First-principles data

According to r2SCAN, VRhCoPt (space group Pmmm) (remark: doubtful) has an electronic density of states near the Fermi level (within about 0.2 eV) of 0.627 states/eV per atom, a mean Fermi velocity ⟨vF⟩ of 3.461 10⁵ m/s, a spin polarisation near the Fermi level of -82.31 % and a largest atomic spin magnetic moment of 1.717 μB.
According to PBEsol+DMFT, MgCoFe2B (space group P4/mmm) has a computed E_gap of 0.0 eV.
At the PET-OMat-S (machine-learned potential) level, TiTaRu2Ga4 (space group P4mm) shows a c44 of 21.72 GPa, a Voigt-Reuss-Hill Poisson ratio ν_VRH of 0.352, a polycrystalline longitudinal sound velocity of 4.223 km/s, a transverse sound velocity vt of the polycrystalline aggregate of 2.018 km/s and a Debye temperature ΘD from the average sound velocity of 267.8 K.
According to LDA, PuCo3 (space group R-3m) (+1.5% equibiaxial strain in (0001), other strain components zero) (remark: doubtful) has a net spin moment of 0.4 μ_B/atom.
According to r2SCAN+rVV10, GeBi4S7 (space group Cm) has a lattice parameter a of 13.03 Å, a b of 3.955 Å, a cell length c of 11.95 Å, a mass density of 6.327 g/cm³, an average nearest-neighbour interatomic distance of 2.697 Å and a lattice parameter β (conventional cell) of 105.0 °.
At the HSE06 level, monoclinic aluminum orthoniobate (+4.5% shear deformation between [100] and [010]) (remark: doubtful) shows an electron effective mass of 1.30 m₀.
According to HSE06, cinnabar CdTe (space group P3121) (+4.5% shear strain between [11-20] and [1-100]) has a computed Eg^dir of 1.091 eV. When CdTe (F-43m) is measured, the band gap is 1.4 eV (p-type electrode).
At the rev-vdW-DF2 level, InB2N2As (space group Fmm2) shows an electronic density of states near the Fermi level (within about 0.2 eV) of 0.076 states/eV per atom.